Calculations on wurtzite AlN doped with 4.17% Lu on the cation sites (zero stress, one Al46Lu2N48 SQS supercell, coherent switching path through the planar layered-hexagonal structure) with LDA (remark: not checked against measurements) yield an activation barrier for ferroelectric switching of 182.7 meV per formula unit, a ΔE between final and initial polarization states, E_final − E_initial, with dopants kept on their original sites of 0.0 meV per formula unit and a Ps along c (ΔP/2) of 133.0 μC/cm².

Calculations on the (N_Ge + P_Ge) complex in Ge (ground-state structure at each charge state q) with HSE06 yield a minimum principal component of the elastic dipole tensor for q = 0 (positive = expansive) of -18.4 eV, a second-largest principal component of the elastic dipole tensor for charge state 0 (positive if the defect expands the lattice) of -18.4 eV and a maximum eigenvalue of the elastic dipole tensor Pij for q = 0 (positive = expansive) of 4.7 eV.

Calculations on the gas-phase reaction TaF5 + SiH4 → TaHF4 + SiH3F with ωB97M-V//PBE0-D3(BJ) (remark: not checked against measurements) yield a one-step activation enthalpy at 298 K relative to the separated reactants of 68.3 kJ mol⁻¹, a single-step activation free energy from separated reactants at 298 K and 1 bar of 108 kJ mol⁻¹, a single-step activation free energy from separated reactants at 500 K and 1 bar of 137 kJ mol⁻¹ and a single-step activation free energy from separated reactants at 700 K and 1 bar of 165 kJ mol⁻¹.

Calculations on scission of surface-bound CHC into surface-bound CH and a carbon adatom on Ru(10-15) with r²SCAN+rVV10//rev-vdW-DF2 (remark: the same calculation in rev-vdW-DF2 missed its lab check) yield an ETS − EIS, with the adsorbed reactant as initial state of 1.33 eV.

With LDA, we obtain for a rock-salt MgO supercell with 4 of its 16 Mg atoms replaced by Be (one quasi-random cell, (001) film at 0% biaxial strain, space group P1, pseudocubic axes a ≤ b, single domain at 0 K and fixed strain) (remark: not checked against measurements; r2SCAN+rVV10 missed a lab check of how strain shifts anatase's soft mode; r2SCAN+rVV10 misses the rise in permittivity seen in real (Be,Mg)O films) a through-thickness polarization induced by a 1 MV/cm field (polarity with the stronger response) of 0.80 μC/cm² and an out-of-plane energy storage density at 1 MV/cm (softer polarity) of 0.40 J/cm³.

With HSE06, we obtain for the (W_In + V_In) complex in monoclinic InGaZnO4 (No. 10) (Ga and Zn ordered in rows, charge +2, spin 1, on the In site with 6 O at a mean 2.19 Å and the In site with 6 O at a mean 2.19 Å, about C2 symmetry, nucleus: O with 1 Zn at 2.04 Å and 2 In at 2.20 to 2.22 Å, with the most spin, mean of 2 alike) a ¹⁷O principal hyperfine coupling constant (smallest in magnitude) of 40.7 MHz, a ¹⁷O A-tensor eigenvalue of intermediate magnitude of 41.9 MHz, an oxygen-17 hyperfine interaction tensor eigenvalue farthest from zero of -154 MHz and an A_iso^core(¹⁷O) of 56.4 MHz.

Calculations on an O atom (neighbours Ga at 1.82 Å (which has 4 O), Ga at 1.92 Å (5 O), Ga at 1.98 Å (4 O); 2.71 Å from the defect) at an O vacancy holding one H (charge +1; as H on metal; the missing O was bonded to 3 Ga; nearest metals Ga at 1.8 Å, Ga at 2.0 Å, Ga at 2.9 Å, Ga at 3.0 Å and Ga at 3.4 Å) in amorphous Ga2O3 with r2SCAN (remark: such values missed their lab check; a learned potential made the glass) yield a ¹⁷O C_Q of 5.69 MHz and an asymmetry ηQ of the quadrupole coupling tensor of 0.77.

Calculations on the unimolecular decomposition of SbF2Br(g) to SbFBr(g) and F(g) with PBE0-D3(BJ)//ωB97X-D3(BJ) (remark: not checked against measurements) yield an energy required to break the bond at T = 0 K of 4.60 eV.

Calculations on the reaction O-H* + CoCp2 → O-Co(C5H5)* + CpH (CoCp2 = bis(cyclopentadienyl)cobalt) at a full inhibitor layer of bis(dimethylamino)dimethylsilane (bound by SiMe2(NMe2)2 + H* → SiC4H12N* + C2H7N; 2.1 per nm²), less one molecule per cell, on amorphous SiO2 with 4.1 OH per nm² (1.45 nm² cell, gas at 10 Pa) with transition-state theory on rev-vdW-DF2//r²SCAN+rVV10 (remark: not checked against measurements; from a constrained structure, not a true saddle; one patch of a glass that a learned potential made; the reference layer relaxed to a lower form; the slab has a lower form; with estimated vibrations) yield an Ea(from adsorbed state, 250 °C) in the Arrhenius rate law of 1.26 eV, a log10 of the rate constant from the adsorbed state in s⁻¹ at 250 °C of -1.0, a base-10 logarithm of the reverse rate coefficient in s⁻¹ at 250 °C of 4.8 and a log10 of the reaction probability at 250 °C of -12.3.

Calculations on a C atom (bonded to 1 H at 1.08 Å and 3 Si at 1.86 to 1.87 Å; bonded to the added H; 3.9 Å into the 4H-SiC from the interface) at a Si vacancy with added 4 H (charge 0; 1.9 Å into the 4H-SiC from the interface) in a stack of (11-20) 4H-SiC with a nitrided SiO2 dielectric with r²SCAN ΔSCF on HSE06 geometries (remark: atoms' shifts narrowly missed their lab check; one small model of the interface) yield a C 1s core-level shift relative to the mean binding energy inside defect-free 4H-SiC of -0.02 eV.

Calculations on the gas-phase ion-pair formation e⁻ + SiCl3(NEtMe) → SiCl3⁻ + NEtMe⁺ (rearranged) + e⁻ with PBE0-D3(BJ)//ωB97X-D3(BJ) (remark: not checked against measurements) yield a reaction threshold energy from thermochemistry at 0 K of 6.41 eV.

Calculations on the band of the bend of OH bonded to two Hf (mixed with the skeletal bend at OH bonded to two Hf; symmetric Hf-O stretch of OH bonded to two Hf; the 5th highest in wavenumber of 5 such; 2 modes per cell) at the reacting site after the step O-H* + HfBr4 → O-HfBr3* + HBr on (-111) facet of monoclinic HfO2 hydroxylated to 2.3 terminal and 2.3 bridging OH sites per nm² (cell area 1.3 nm²) with PBEsol (remark: not checked against measurements; the product may have lower forms; less sure, as it couples to atoms that were held) yield a surface-normal component of the infrared intensity per cell of 18 km/mol.